Calculated properties

crystal & symmetry & functional & result \\
\hline
AlGaV & I4/mmm, #139 & r2SCAN & avg. Bader vol. (V) 12.2 Å³; avg. Bader vol. (Ga) 22.5 Å³; avg. Bader vol. (Al) 10.9 Å³ \\
Cu2HfTe2Se & C2/m & r2SCAN & avg. Bader vol. (Cu) 14.7 Å³; avg. Bader vol. (Hf) 14.4 Å³; avg. Bader vol. (Te) 35.6 Å³; avg. Bader vol. (Se) 30.3 Å³ \\
AuPdGe₂ & P2₁/m, #11 & r2SCAN & avg. Bader vol. (Pd) 17.1 Å³; avg. Bader vol. (Au) 20.9 Å³; avg. Bader vol. (Ge) 16.0 Å³ \\
Mg3Ni6Si5 & Pmmn & r2SCAN & avg. Bader vol. (Mg) 5.4 Å³; avg. Bader vol. (Ni) 14.3 Å³; avg. Bader vol. (Si) 15.9 Å³ \\
C₁₀H₂₆Cl₂N₆NiO₈ & P-1, #2 & r²SCAN+rVV10 & avg. Bader vol. (N) 13.6 Å³; avg. Bader vol. (H) 3.8 Å³; avg. Bader vol. (Ni) 8.8 Å³; avg. Bader vol. (C) 7.8 Å³; avg. Bader vol. (O) 17.0 Å³; avg. Bader vol. (Cl) 34.5 Å³ \\
Hf2RuRh & Pmma & r2SCAN & avg. Bader vol. (Hf) 13.1 Å³; avg. Bader vol. (Ru) 21.0 Å³; avg. Bader vol. (Rh) 20.9 Å³ \\
Co3Se4 & C2/m & r2SCAN & avg. Bader vol. (Co) 10.5 Å³; avg. Bader vol. (Se) 21.7 Å³ \\
VNbSi₂As₂ & P4mm, #99 & r2SCAN & avg. Bader vol. (Nb) 13.4 Å³; avg. Bader vol. (V) 10.0 Å³; avg. Bader vol. (Si) 14.8 Å³; avg. Bader vol. (As) 19.1 Å³ \\
La6Bi2SbTe3 & C2/m & r²SCAN+rVV10 & avg. Bader vol. (La) 24.9 Å³; avg. Bader vol. (Bi) 45.9 Å³; avg. Bader vol. (Sb) 44.6 Å³; avg. Bader vol. (Te) 44.0 Å³ \\
Ni₉Zn₂O₁₃ & C2/m, #12 & r²SCAN+U & avg. Bader vol. (Zn) 8.8 Å³; avg. Bader vol. (Ni) 8.0 Å³; avg. Bader vol. (O) 10.2 Å³ \\
In₃Pt₁₂Ti & P4/mmm, #123 & r2SCAN & avg. Bader vol. (Ti) 8.7 Å³; avg. Bader vol. (Pt) 17.2 Å³; avg. Bader vol. (In) 12.8 Å³ \\
Zn₅AuRh₆ & Immm, #71 & r2SCAN & avg. Bader vol. (Rh) 15.9 Å³; avg. Bader vol. (Au) 16.6 Å³; avg. Bader vol. (Zn) 10.6 Å³ \\